Computed values

DFT-PBEsol run on Co4NiCu (P3m1), (11-20) surface, 4.9 Å film finished: N(E) within ~0.2 eV of E_F = 1.230 states/eV per atom, spin polarization ratio near the Fermi energy = -72.36 %, highest spin moment of any atom = 1.908 Bohr magnetons
DFT-PBEsol run on ZrCr₂S₄, thin film exposing the (001) face, thickness t ≈ 11 Å (ordered-cell indices) finished: N(E) within ~0.2 eV of E_F = 0.513 states/eV per atom, spin polarization ratio near the Fermi energy = 38.34 %, highest spin moment of any atom = 2.720 Bohr magnetons
DFT-r2SCAN run on InNiY (#189) (remark: doubtful) finished: N(E) within ~0.2 eV of E_F = 0.715 states/eV per atom
optB88-vdW run on Ti2CuH2 (I4/mmm) finished: N(E) within ~0.2 eV of E_F = 0.670 states/eV per atom
DFT-PBEsol run on PtVB(001) slab (#63), 7.3 Å thin film finished: N(E) within ~0.2 eV of E_F = 0.816 states/eV per atom
DFT-HSE06 run on Ga₂Y₄N(001) slab (#139), 14.8 Å thin film finished: N(E) within ~0.2 eV of E_F = 0.448 states/eV per atom
optB88-vdW run on ReMo₂S₄Se₂ (#8), nanosheet, thickness of 2 layers finished: N(E) within ~0.2 eV of E_F = 0.594 states/eV per atom
r²SCAN+SOC run on Y2PtSi (P21/m), (001) surface, 7.3 Å film (remark: doubtful) finished: N(E) within ~0.2 eV of E_F = 0.287 states/eV per atom